Simulation summary

Task: estimate the rev-vdW-DF2//r2SCAN+rVV10 result for the ligand transfer F* + SiHCl(CH3)2 → H* + SiFCl(CH3)2, which hands H to a top Zn atom (originally bonded to 4 F and 1 O) on fluorinated wurtzite ZnO(10-10) with 11.9 F/nm² (surface area of 1.34 nm² per cell) (remark: not checked against measurements; other bonds change too; the surface is metastable, as it has a lower form).
Answer: ΔE_rxn (separated reactants → separated products) -0.12 eV, reaction energy to the adsorbed products, referenced to the separated reactants, excluding desorption -0.74 eV and energy change on desorption of the gaseous product 0.62 eV

Task: estimate the r2SCAN+rVV10 result for 1,3-dimethylimidazol-2-ylidene adsorbed on TiN(111), with a full layer of NH in the places of the next N (molecular adsorption, coverage 1.08 nm⁻²) (remark: an idealized termination).
Answer: net Bader charge of the adsorbate 0.01 e and adsorbate-induced work function change -0.10 eV

Task: estimate the transition-state theory on r2SCAN+rVV10 result for one H2 molecule in amorphous SiO2 of low density (at one cell's bottleneck, in a ring of 10 Si and 10 O atoms, centred 2.84 Å from the nearest atom of the undisturbed glass, closest contact H to O 2.56 Å) (remark: not checked against measurements; the glass is a bond-switching model; may be far too high, as there is hardly a barrier; the top is approximate, as no saddle converged; uncertain by an order of magnitude or more; a real film may be far more permeable).
Answer: cell-specific log10 permeability (mol/(m s Pa), dilute gas, T = 25 °C) -11.7, cell-specific log10 permeability (mol/(m s Pa), dilute gas, T = 200 °C) -11.7, cell-specific log10 permeability (mol/(m s Pa), dilute gas, T = 400 °C) -11.6 and cell-specific log10 permeability (mol/(m s Pa), dilute gas, T = 900 °C) -11.4

Task: estimate the r2SCAN-D4/SMD//B3LYP-D4 result for the aqueous cleavage of the Ti-N bond of Ti(OOH)(OH)2-NHTi(OH)3 (a cluster model of titanium nitride in peroxide) by H3PO4 (3 further explicit waters, etchant at 1 mol/L, a path on which the metal first binds the new group) (remark: this method missed its lab check; includes the metal's uptake of water; the metal may hold too few waters; forms with a further bridge, which can be much lower, were left out).
Answer: ΔGRC relative to isolated reactants (T = 25 °C) -18.0 kJ/mol, ΔG‡(TS1) vs. separated reactants (Ti–O formation, 25 °C) 24.9 kJ/mol, Gibbs energy change at 25 °C from the separated reactants to the first intermediate (bond uncleaved, metal bearing a new group other than water) 11.1 kJ/mol, ΔG of the second intermediate vs. separated reactants (bond intact, new ligand other than H2O on the metal, 25 °C) -42.7 kJ/mol, TS3 free energy vs. free reactants (Ti-N bond rupture, 25 °C) -12.1 kJ/mol and G(product complex) − G(separated reactants) at 25 °C -94.2 kJ/mol

Task: estimate the transition-state theory on r2SCAN+rVV10 result for tris(dimethylamino)silane adsorbed on a full inhibitor layer of (dimethylamino)trimethylsilane (bound by SiMe3(NMe2) → SiC5H14N* + ½ H2; 1.9 per nm²) on bare Ru(0001) (1.57 nm² cell) (remark: not checked against measurements; with estimated vibrations).
Answer: log10 of the rate constant for non-dissociative desorption in s⁻¹ at 150 °C 12.8

Task: estimate the r2SCAN result for F at the coincidence interface of Mo(001) with TiN(001) (one solute atom per 0.79 nm², matched at 8:9 surface cells, rotated by 45°, TiN strained by -0.7% and -0.7%) (remark: not checked against measurements; an idealized interface, with no sites tried inside the TiN).
Answer: surface segregation energy E_seg^surf relative to substitution in bulk Mo, solute on the Mo fracture surface (negative if bound) -5.95 eV

Q: What does rev-vdW-DF2 give for NH adsorbed on Si/Ti-terminated Ti5Si3(0001) (remark: this method missed its lab check; the program warned about an electronic state)?
A: The ΔEf [NH3(g)/H2(g) reference] is -2.04 eV.

Task: estimate the r2SCAN result for V_O–H complex near the a-HfO2/a-In2O3 interface (at a depth of 0.6 Å in amorphous In2O3 from interface 1) (remark: one site in one model; one charge is only metastable; the glass itself may hold the carrier; the passivant doesn't stay bonded at the defect; includes a wider rearrangement of the stack; the same calculation in HSE06 missed its lab check).
Answer: Et − Ev (+3/+2), a-In2O3 1.60 eV and Et − Ev (+3/+1), a-In2O3 1.22 eV

Task: estimate the ωB97M-V/C-PCM//B3LYP-D4 result for the aqueous cleavage of the Hf-O bond of Hf(OH)3-OZr(OH)3 (a cluster model of doped or mixed HfO2) by HCl (microsolvated by 3 additional H2O, c(preassociated etchant) = 1 mol/L, entering ligand first adds to the metal center) (remark: this method missed its lab check; the change with temperature is unreliable; the metal has fewer neighbors than in many solids, so may react far more easily than its film; the metal may hold too few waters; ωB97M-V's barriers on metals are below measured ones; forms with a further bridge, which can be much lower, were left out).
Answer: log10 of the per-bond transition state theory rate in s⁻¹ at 80 °C with 1 M preformed etchant complex -3.1

Q: What does r2SCAN+rVV10 give for an unsupported 10-cation-layer HfO2 (101) slab cleaved from the tetragonal P42/nmc phase (orientation given in the axes of a 3.6 × 3.6 × 5.2 Å cell, both faces clean) (remark: the same calculation in HSE06 missed its lab check; the k-mesh can miss a band edge)?
A: The ionization energy from the bulk VBM averaged over both surfaces is 7.62 eV.

Task: estimate the PBEsol on HSE06 geometries result for a Si dangling bond (backed by three Si) (charge +1; 1.0 Å into the Si from the Si/SiO2 interface at the channel's lower face; nearest its centre are Si at 0.0 Å, Si at 2.3 Å and Si at 2.3 Å) in a stack of Al-doped HfO2/SiO2 dielectric stack on the (001) surface of silicon (remark: atoms' shifts narrowly missed their lab check; one small model of the interface).
Answer: O 1s ΔBE due to the defect (initial state, single atom, r = 3.3 Å from the defect centre) 0.24 eV, mean defect-induced chemical shift of the silicon 2p binding energy (initial state, 2 atoms at 3.6 Å from the defect centre) 0.22 eV, Si 2p ΔBE due to the defect (initial state, single atom, r = 3.7 Å from the defect centre) 0.21 eV, O 1s ΔBE due to the defect (initial state, single atom, r = 3.8 Å from the defect centre) 0.10 eV, Si 2p ΔBE due to the defect (initial state, single atom, r = 3.9 Å from the defect centre) 0.28 eV and O 1s ΔBE due to the defect (initial state, single atom, r = 3.9 Å from the defect centre) 0.09 eV

Q: What does a collision-limit estimate on r2SCAN-D4//PBE0-D3(BJ) give for the gas-phase reaction [AlMe2(NMe2)]2 → 2 AlMe2(NMe2) (remark: not checked against measurements)?
A: The upper limit of log10 k∞ (k∞ in s⁻¹) at 200 °C is -4.1, the upper limit of log10 k∞ (k∞ in s⁻¹) at 300 °C is 0.1 and the upper limit of log10 k∞ (k∞ in s⁻¹) at 400 °C is 3.0.